DFT results

At the r²SCAN level, Na2SnGeO5 (P4/nmm) shows a distance between the nearest germanium and oxygen atoms of 1.75 Å, a distance between the nearest tin and oxygen atoms of 1.93 Å and a distance between the nearest sodium and oxygen atoms of 2.33 Å.
According to r²SCAN, InSbO4 (P2_1/c) has a distance between the nearest antimony and oxygen atoms of 1.95 Å and a distance between the nearest indium and oxygen atoms of 2.09 Å.
According to r2SCAN+rVV10, Ba5As4 (Cmce) has a NN As–As separation of 2.54 Å and a distance between the nearest barium and arsenic atoms of 3.28 Å.
At the r²SCAN level, KMgCl3 (Pm-3m) shows a distance between the nearest magnesium and chlorine atoms of 2.48 Å and a distance between the nearest potassium and chlorine atoms of 3.51 Å.
According to r²SCAN, Mg2Zn2In (P4/mbm) has a NN Zn–Zn separation of 2.46 Å, a distance between the nearest zinc and indium atoms of 2.71 Å and a distance between the nearest magnesium and zinc atoms of 2.88 Å.
At the r²SCAN level, Hf5Si3 (I4/mcm) shows a NN Si–Si separation of 2.53 Å and a distance between the nearest hafnium and silicon atoms of 2.69 Å.
At the r²SCAN level, LaCu11Ga (C2/m) shows a NN Cu–Cu separation of 2.41 Å, a distance between the nearest copper and gallium atoms of 2.41 Å and a distance between the nearest lanthanum and copper atoms of 3.07 Å.
According to r²SCAN, Y2NiPtGa4 (Amm2) has a NN Ga–Ga separation of 2.50 Å, a distance between the nearest nickel and gallium atoms of 2.50 Å, a distance between the nearest platinum and gallium atoms of 2.61 Å, a distance between the nearest yttrium and nickel atoms of 2.87 Å and a distance between the nearest yttrium and platinum atoms of 2.89 Å.